Calculated properties

Q: What does r2SCAN+rVV10 with HSE06 band edges give for Cd(0001) on AlF3(10−10) (rhombohedral trifluoride structure)?
A: The electron injection barrier is 1.58 eV.